We ran r2SCAN+rVV10 on RuCp2 adsorbed on Ir(111), with a quarter layer of O in fcc hollows (2×2) (molecularly adsorbed at 0.98 per nm²) (remark: partly dissociated, with a bond stretched by over 18%) and found that its shortest adsorbate–surface C–Ir distance is 2.10 Å, its largest Δr(C–H) upon adsorption is 0.208 Å, its largest change in d(C–C) from the free to the adsorbed molecule is 0.044 Å and its largest Δr(Ru–C) upon adsorption is 0.038 Å.